Calculated properties

HSE06 with spin-orbit coupling where it matters, at 300 K predicts that BaSnS2 (P21/c, No. 14) has a m*_DOS,e (HSE06) of 0.83 m_e.